transition-state theory on rev-vdW-DF2 on r²SCAN+rVV10 geometries predicts that one H2O molecule in vitreous GeO2 (remark: not checked against measurements; a learned potential made the glass; uncertain by an order of magnitude or more; a real film may be far more permeable; in some cells what the saddle joins is unconfirmed, or one of the path's saddles is unconfirmed, so the barrier may be too low, or a lower path may be missing, or the gas only turns or shifts at the saddle) has a 5-cell median of log₁₀ permeability at 200 °C in the dilute limit, with permeability in mol·m/(m²·s·Pa) of -16.4 and a 5-cell median of log₁₀ permeability at 400 °C in the dilute limit, with permeability in mol·m/(m²·s·Pa) of -16.1.
transition-state theory on r²SCAN+rVV10 gives one triplet O2 molecule in vitreous MgAl2O4 (remark: not checked against measurements; a learned potential made the glass; the search can miss sites where the gas takes an electron or reacts; for the intact gas, which may also react with the glass; uncertain by an order of magnitude or more; a real film may be far more permeable; in some cells the gas is partly an ion, which semilocal DFT favours, or some of the gas's spin passes to the glass, or one of the path's saddles is unconfirmed, so the barrier may be too low, or a lower path may be missing, or what the saddle joins is unconfirmed, or another electronic state may be lower, or the top is approximate, as no saddle converged, or the gas reacts beyond the saddle, or the barrier is only a lower bound for its path) a 5-cell median of log₁₀ permeability at 25 °C in the dilute limit, with permeability in mol·m/(m²·s·Pa) of -69.5, a 5-cell median of log₁₀ permeability at 200 °C in the dilute limit, with permeability in mol·m/(m²·s·Pa) of -49.6 and a 5-cell median of log₁₀ permeability at 400 °C in the dilute limit, with permeability in mol·m/(m²·s·Pa) of -39.6.
transition-state theory on r²SCAN+rVV10 predicts that one He atom in borosilicate glass with an atomic ratio B:Si = 4:15 (modeled as Si30B8O72) (at one cell's bottleneck, in a ring of 8 Si, 2 B and 10 O atoms, centred 2.48 Å from the nearest atom of the undisturbed glass, closest contact He to O 2.55 Å) (remark: not checked against measurements; the glass is a bond-switching model; uncertain by an order of magnitude or more; a real film may be far more permeable) has a common logarithm of that cell's permeation coefficient in mol/(m s Pa) for a dilute gas at 25 °C of -14.1, a common logarithm of that cell's permeation coefficient in mol/(m s Pa) for a dilute gas at 200 °C of -13.5, a common logarithm of that cell's permeation coefficient in mol/(m s Pa) for a dilute gas at 400 °C of -13.2 and a common logarithm of that cell's permeation coefficient in mol/(m s Pa) for a dilute gas at 900 °C of -12.8.
transition-state theory on r²SCAN+rVV10 predicts that one HF molecule in vitreous As2Se3 (at the bottleneck of one simulation cell, centered 1.81 Å from the nearest atom of the unperturbed glass, shortest guest–host contact H···Se 2.14 Å) (remark: not checked against measurements; a learned potential made the glass; may hold only below about 10^3 Pa; a lower path may be missing; uncertain by an order of magnitude or more; a real film may be far more permeable) has a common logarithm of that cell's permeation coefficient in mol/(m s Pa) for a dilute gas at 25 °C of -19.2.
transition-state theory on rev-vdW-DF2 on r²SCAN+rVV10 geometries gives one triplet O2 molecule in amorphous SnO2 (remark: not checked against measurements; a learned potential made the glass; the search can miss sites where the gas takes an electron or reacts; uncertain by an order of magnitude or more; a real film may be far more permeable; in some cells the gas is partly an ion, which semilocal DFT favours, or some of the gas's spin passes to the glass, or a lower path may be missing, or what the saddle joins is unconfirmed, or the barrier is only a lower bound for its path, or the top is approximate, as no saddle converged, or one of the path's saddles is unconfirmed, so the barrier may be too low) a 5-cell median of log₁₀ permeability at 25 °C in the dilute limit, with permeability in mol·m/(m²·s·Pa) of -79.5, a 5-cell median of log₁₀ permeability at 200 °C in the dilute limit, with permeability in mol·m/(m²·s·Pa) of -55.9 and a 5-cell median of log₁₀ permeability at 400 °C in the dilute limit, with permeability in mol·m/(m²·s·Pa) of -44.1.
transition-state theory on rev-vdW-DF2 on r²SCAN+rVV10 geometries predicts that one NH3 molecule in amorphous SiO_x (x = 1.75) in a supercell of composition Si40O70 (remark: not checked against measurements; the glass is a bond-switching model; may hold only below about 10^3 Pa; uncertain by an order of magnitude or more; a real film may be far more permeable; in some cells a lower path may be missing) has a 5-cell median of log₁₀ permeability at 25 °C in the dilute limit, with permeability in mol·m/(m²·s·Pa) of -26.6.
transition-state theory on r²SCAN+rVV10 predicts that one HF molecule in amorphous SiO_x (x = 1.5) in a supercell of composition Si44O66 (at one cell's bottleneck, in a ring of 14 Si and 12 O atoms, centred 3.04 Å from the nearest atom of the undisturbed glass, closest contact H to O 2.68 Å) (remark: not checked against measurements; the glass is a bond-switching model; a lower path may be missing; uncertain by an order of magnitude or more; a real film may be far more permeable) has a common logarithm of that cell's permeation coefficient in mol/(m s Pa) for a dilute gas at 200 °C of -10.3, a common logarithm of that cell's permeation coefficient in mol/(m s Pa) for a dilute gas at 400 °C of -11.0 and a common logarithm of that cell's permeation coefficient in mol/(m s Pa) for a dilute gas at 900 °C of -11.6.
transition-state theory on r²SCAN+rVV10 predicts that one N2 molecule in vitreous GeS2 (remark: not checked against measurements; a learned potential made the glass; uncertain by an order of magnitude or more; a real film may be far more permeable; in some cells the top is approximate, as no saddle converged, or one of the path's saddles is unconfirmed, so the barrier may be too low, or the energy may include a settling of the glass) has a 5-cell median of log₁₀ permeability at 25 °C in the dilute limit, with permeability in mol·m/(m²·s·Pa) of -23.6, a 5-cell median of log₁₀ permeability at 200 °C in the dilute limit, with permeability in mol·m/(m²·s·Pa) of -20.3 and a 5-cell median of log₁₀ permeability at 400 °C in the dilute limit, with permeability in mol·m/(m²·s·Pa) of -18.5.
transition-state theory on r²SCAN+rVV10 predicts that one Kr atom in vitreous La2Si2O7 (at one cell's bottleneck, in a ring of 5 La, 1 Si and 6 O atoms, centred 1.79 Å from the nearest atom of the undisturbed glass, closest contact Kr to O 2.61 Å) (remark: not checked against measurements; a learned potential made the glass; bonds of the glass change; the energy may include a settling of the glass; a lower path may be missing; uncertain by an order of magnitude or more; a real film may be far more permeable) has a common logarithm of that cell's permeation coefficient in mol/(m s Pa) for a dilute gas at 25 °C of -77.7, a common logarithm of that cell's permeation coefficient in mol/(m s Pa) for a dilute gas at 200 °C of -54.4, a common logarithm of that cell's permeation coefficient in mol/(m s Pa) for a dilute gas at 400 °C of -42.5 and a common logarithm of that cell's permeation coefficient in mol/(m s Pa) for a dilute gas at 900 °C of -30.5.
transition-state theory on r²SCAN+rVV10 gives one Kr atom in vitreous Zr2Al2O7 (at the bottleneck of one simulation cell, centered 1.01 Å from the nearest atom of the unperturbed glass, shortest guest–host contact Kr···O 2.64 Å) (remark: not checked against measurements; a learned potential made the glass; bonds of the glass change; the gas only turns or shifts at the saddle; the barrier is only a lower bound for its path; a lower path may be missing; uncertain by an order of magnitude or more; a real film may be far more permeable) a common logarithm of that cell's permeation coefficient in mol/(m s Pa) for a dilute gas at 25 °C of -124.9, a common logarithm of that cell's permeation coefficient in mol/(m s Pa) for a dilute gas at 200 °C of -84.1 and a common logarithm of that cell's permeation coefficient in mol/(m s Pa) for a dilute gas at 400 °C of -63.4.
transition-state theory on rev-vdW-DF2 on r²SCAN+rVV10 geometries gives one N2 molecule in vitreous LaAlO3 (remark: not checked against measurements; a learned potential made the glass; uncertain by an order of magnitude or more; a real film may be far more permeable; in some cells a lower path may be missing, or the gas only turns or shifts at the saddle, or one of the path's saddles is unconfirmed, so the barrier may be too low, or what the saddle joins is unconfirmed, or the barrier is only a lower bound for its path, or the top is approximate, as no saddle converged) a 5-cell median of log₁₀ permeability at 25 °C in the dilute limit, with permeability in mol·m/(m²·s·Pa) of -63.5, a 5-cell median of log₁₀ permeability at 200 °C in the dilute limit, with permeability in mol·m/(m²·s·Pa) of -45.6 and a 5-cell median of log₁₀ permeability at 400 °C in the dilute limit, with permeability in mol·m/(m²·s·Pa) of -36.5.
transition-state theory on r²SCAN+rVV10 predicts that one Kr atom in vitreous MgSiO3 (at one cell's bottleneck, in a ring of 3 Mg, 2 Si and 5 O atoms, centred 1.49 Å from the nearest atom of the undisturbed glass, closest contact Kr to O 2.55 Å) (remark: not checked against measurements; a learned potential made the glass; bonds of the glass change; one of the path's saddles is unconfirmed, so the barrier may be too low; a lower path may be missing; uncertain by an order of magnitude or more; a real film may be far more permeable) has a common logarithm of that cell's permeation coefficient in mol/(m s Pa) for a dilute gas at 25 °C of -89.5, a common logarithm of that cell's permeation coefficient in mol/(m s Pa) for a dilute gas at 200 °C of -61.8, a common logarithm of that cell's permeation coefficient in mol/(m s Pa) for a dilute gas at 400 °C of -47.8 and a common logarithm of that cell's permeation coefficient in mol/(m s Pa) for a dilute gas at 900 °C of -33.6.
transition-state theory on r²SCAN+rVV10 predicts that one N2 molecule in vitreous Al3O3N (remark: not checked against measurements; a learned potential made the glass; for the intact gas, which may also react with the glass; uncertain by an order of magnitude or more; a real film may be far more permeable; in some cells the gas is partly an ion, which semilocal DFT favours, or one of the path's saddles is unconfirmed, so the barrier may be too low, or a lower path may be missing) has a 5-cell median of log₁₀ permeability at 25 °C in the dilute limit, with permeability in mol·m/(m²·s·Pa) of -99.9, a 5-cell median of log₁₀ permeability at 200 °C in the dilute limit, with permeability in mol·m/(m²·s·Pa) of -68.8 and a 5-cell median of log₁₀ permeability at 400 °C in the dilute limit, with permeability in mol·m/(m²·s·Pa) of -53.0.
transition-state theory on r²SCAN+rVV10 predicts that one Kr atom in vitreous Sc2O3 (at one cell's bottleneck, in a ring of 5 Sc and 5 O atoms, centred 0.7 Å from the nearest atom of the undisturbed glass, closest contact Kr to Sc 2.52 Å) (remark: not checked against measurements; a learned potential made the glass; bonds of the glass change; counted from a lower form of the glass; one of the path's saddles is unconfirmed, so the barrier may be too low; a lower path may be missing; uncertain by an order of magnitude or more; a real film may be far more permeable) has a common logarithm of that cell's permeation coefficient in mol/(m s Pa) for a dilute gas at 25 °C of -124.7, a common logarithm of that cell's permeation coefficient in mol/(m s Pa) for a dilute gas at 200 °C of -84.0 and a common logarithm of that cell's permeation coefficient in mol/(m s Pa) for a dilute gas at 400 °C of -63.4.
transition-state theory on r²SCAN+rVV10 gives one Xe atom in amorphous SiBCN (hydrogen content 8 at.%, cell composition Si28B24N54C8H10) (at one cell's bottleneck, in a ring of 5 Si, 2 B, 2 C and 5 N atoms, centred 1.78 Å from the nearest atom of the undisturbed glass, closest contact Xe to B 2.46 Å) (remark: not checked against measurements; the glass is a bond-switching model; uncertain by an order of magnitude or more; a real film may be far more permeable) a common logarithm of that cell's permeation coefficient in mol/(m s Pa) for a dilute gas at 25 °C of -66.9, a common logarithm of that cell's permeation coefficient in mol/(m s Pa) for a dilute gas at 200 °C of -47.6 and a common logarithm of that cell's permeation coefficient in mol/(m s Pa) for a dilute gas at 400 °C of -37.8.
transition-state theory on r²SCAN+rVV10 predicts that one Xe atom in hydrogenated amorphous silicon, with 10% H (modelled as H12Si108) (at one cell's bottleneck, in a ring of 11 Si atoms, centred 2.19 Å from the nearest atom of the undisturbed glass, closest contact Xe to Si 2.90 Å) (remark: not checked against measurements; a learned potential made the glass; bonds of the glass change; a lower path may be missing; uncertain by an order of magnitude or more; a real film may be far more permeable) has a common logarithm of that cell's permeation coefficient in mol/(m s Pa) for a dilute gas at 25 °C of -119.9, a common logarithm of that cell's permeation coefficient in mol/(m s Pa) for a dilute gas at 200 °C of -81.0 and a common logarithm of that cell's permeation coefficient in mol/(m s Pa) for a dilute gas at 400 °C of -61.3.
transition-state theory on r²SCAN+rVV10 gives one NH3 molecule in organosilicate glass (SiCOH) with one methyl group to three Si (modelled as Si30C10O55H30) (at one cell's bottleneck, centred 1.11 Å from the nearest atom of the undisturbed glass, closest contact H to H 2.08 Å) (remark: not checked against measurements; the glass is a bond-switching model; a lower path may be missing; the top is approximate, as no saddle converged; uncertain by an order of magnitude or more; a real film may be far more permeable) a common logarithm of that cell's permeation coefficient in mol/(m s Pa) for a dilute gas at 200 °C of -17.9 and a common logarithm of that cell's permeation coefficient in mol/(m s Pa) for a dilute gas at 400 °C of -16.9.